DFT results

We ran r2SCAN+rVV10 on rescaled rev-vdW-DF2 geometries on Sc in place of one Ni atom in the top plane of the Ni-terminated δ-Ni2Si(100) surface (axes b < a < c) (remark: the same calculation in rev-vdW-DF2 missed its lab check on pure metals; the clean slab may be magnetic) and found that its Sc_Ni defect formation energy (μ_Sc from solid Sc, μ_Ni from ferromagnetic bulk Ni) is -1.05 eV.
When aqueous Si-O bond cleavage of SiF3-OAl(OH)3⁻ (Al silicate cluster model) by HF (microsolvated by 3 extra waters, 1 mol/L etchant, associative route) is calculated with r2SCAN-D4/SMD//B3LYP-D4 (remark: this method missed its lab check; includes the metal's uptake of water; the metal may hold too few waters; forms with a further bridge, which can be much lower, were left out), the ΔG(separated reactants → adduct IM3) at 25 °C is -16.1 kJ/mol, the ΔG_IM4 relative to the sum of the isolated reactants (adduct, T = 25 °C) is -9.5 kJ/mol, the ΔG(TS5, Si-O breaking) at 25 °C relative to separated reactants is 15.2 kJ/mol and the ΔG of the product complex vs. separated reactants (25 °C) is -4.1 kJ/mol.
When PH3 on α-cristobalite SiO2(101) with 4.9 OCH3/nm² (adsorbed as the whole molecule, 0.61 per square nanometre) is calculated with r2SCAN+rVV10, the surface distortion energy is 0.06 eV, the adsorbate contribution to the deformation energy is 0.00 eV, the E_int between the deformed adsorbate and surface is -0.26 eV, the change in nonlocal dispersion energy on adsorption is -0.17 eV, the ΔZPE_ads is 0.05 eV and the ω_max of the adsorbate (harmonic) is 2415 1/cm.
We ran DFT-r2SCAN on the N–N complex (N_O–N_O) in m-HfO2 (at O sites with 4 Hf neighbors (average 2.20 Å) and 4 Hf neighbors (average 2.20 Å), spin moment 1 μB in the -1 charge state and 0 μB in the -2 charge state, with the -2 charge state in a metastable structure) (remark: one charge is never the lowest (negative U); the pair isn't bound at some charges; the host also self-traps holes; such barriers missed their lab check, and real ones can be far lower) and found that its Marcus-theory energy barrier to hole capture, initial charge -2 is 0.04 eV.
When adsorbed SiH3CH3 splitting into adsorbed CH3 and adsorbed SiH3 on the Si-terminated (10-12) facet of TaSi2, precovered with 7.9 CH3O nm⁻² (supercell area of 1.53 nm²) is calculated with RPBE//rev-vdW-DF2 (remark: the layer has a lower arrangement that the search missed; the barrier may be too high, as the path starts above the reactants' lowest state; the surface itself rearranges; counts from the reactant's rearranged layer; the top may be too high, as its layer is in a higher form than the reactant's; the search may have missed a lower arrangement of the layer; may include a further rebuilding of the surface; the clean surface's value is doubtful; it binds differently on the clean surface), the difference in gas-referenced transition-state energy between the covered and clean surfaces (covered − clean) is 4.10 eV.
We ran transition-state theory with Eckart tunneling on PW6B95-D3(BJ)//ωB97X-D3(BJ) on the gas-phase reaction SiH2(OCH3)2 + H2 → SiH3OCH3 + CH3OH (remark: the same calculation in ωB97M-V missed its lab check on rates) and found that its base-10 logarithm of the limiting high-pressure rate constant k∞ in cm³ molecule⁻¹ s⁻¹ at 100 °C is -42.1, its base-10 logarithm of the limiting high-pressure rate constant k∞ in cm³ molecule⁻¹ s⁻¹ at 200 °C is -35.8, its base-10 logarithm of the limiting high-pressure rate constant k∞ in cm³ molecule⁻¹ s⁻¹ at 300 °C is -31.6 and its base-10 logarithm of the limiting high-pressure rate constant k∞ in cm³ molecule⁻¹ s⁻¹ at 400 °C is -28.7.
We ran DFT-r2SCAN on an O atom (bonded to 2 In and 2 Ga; 2.88 Å from the defect) at an O vacancy (charge +2; the missing O was bonded to 3 Ga; nearest metals Ga at 2.0 Å, Ga at 2.2 Å, Ga at 2.3 Å, Ga at 3.2 Å and In at 3.5 Å) in amorphous In-Ga oxide (In:Ga = 1:1) (remark: not checked against measurements; a learned potential made the glass; without the cell's charged background, about 0.2 eV higher per unit of positive charge; with the core hole its sign may differ) and found that its initial-state contribution to the O 1s binding energy shift from the average over O atoms in the defect-free film is 0.49 eV and its O 1s BE shift (initial state only, same atom, defective minus pristine) is 0.29 eV.
We ran RPBE//rev-vdW-DF2 on Hhfac adsorbed on Al/Cu-terminated θ-CuAl2(101) (Hhfac: hexafluoroacetylacetone (enol)) (remark: the same calculation in rev-vdW-DF2 missed its lab check) and found that its adsorption energy E_ads (negative = bound) is -0.43 eV and its energy of formation from H2O(g), CH4(g), HF(g) and H2(g) is 10.90 eV.
We ran PBEsol on rescaled r2SCAN geometries on cleavage through a sheet of Si on Mo sites in the (001) plane of MoSi2 in No. 139 (C11b structure, 2.44 Si/nm² or 1 Si per 4 primitive surface cells, neutral cell, separation across a 1.33 Å gap, both halves Si-terminated) (remark: not checked against measurements) and found that its rigid ΔW_sep per Si atom (doped minus pure crystal) is -2.40 eV, its σ_max of the rigid traction–separation curve (estimated at the r²SCAN peak position) is 29.0 GPa and its peak traction change Δσ_max/σ_max,0 relative to the pure crystal (estimated at the r²SCAN peak opening) is -19.0 %.
We ran rev-vdW-DF2 with HSE06 band edges on Gd incorporated on the B sublattice in zinc blende BP in No. 216 (each chemical potential set to the energy per atom of the pure element) (remark: not converged with the cell's size; the guest's 4f shell is frozen; not checked against measurements) and found that its midgap formation energy is 5.45 eV and its lowest-formation-energy charge state at midgap is 0.00 e.
We ran r2SCAN+rVV10//rev-vdW-DF2 on SiH3SiH2(ads) on Mo(110) precovered with cyclopentadienyl (Cp) groups at 2.3 per nm² (supercell area of 1.75 nm²) (remark: the same calculation in rev-vdW-DF2 missed its lab check on clean surfaces; an adsorbate has partly split; an adsorbed state may be short-lived; the clean surface's cell may differ in width) and found that its change in adsorption energy relative to the clean surface (positive = weaker binding) is -1.58 eV.
We ran LAK on r2SCAN geometries on a Zn atom (bonded to 4 O; 3.00 Å from the defect) at interstitial H (charge -1; as a hydroxyl; nearest metals Ga at 2.4 Å, Ga at 2.6 Å, Zn at 2.6 Å, Zn at 2.8 Å and Zn at 3.0 Å) in amorphous Ga-Zn-O with Ga:Zn = 1:2 (remark: such values missed their lab check; a learned potential made the glass; metals trap two of the electrons, and in HSE06 such forms are almost never as stable as charge +1) and found that its ⁶⁷Zn quadrupole coupling C_Q (eQV_zz/h) is 25.3 MHz.